Calculated properties

* θ-Al2O3 [C2/m], Si on Al's site next to a vacancy of O, charge -1, at a 3-fold site of O, C1 symmetry, atom: the defect's Si, with 3 O and 1 Al as neighbours: r2SCAN single-atom (Einstein) wavenumber (stiffest axis, with all other atoms held) 510 cm-1, single-atom (Einstein) wavenumber (middle axis, with all other atoms held) 494 cm-1, single-atom (Einstein) wavenumber (softest axis, with all other atoms held) 402 cm-1
* aminated monoclinic HfO2(001) slab with 3.8 NH2 and 3.8 OH per nm², both in bridge sites, Cl atom (in ClF, which has no bond to the surface; bonded to F) of reacted ClF3 (split into ClF (with no bond to the surface) and 2 × F (on Hf)), adsorbed at a surface density of 0.95 × 10¹⁴ per cm²: r²SCAN+rVV10 (remark: the surface is metastable, as it has a lower form; other products may be lower) bond length Cl-F 1.65 Å, height above the adsorbate-free surface's top heavy atom 2.5 Å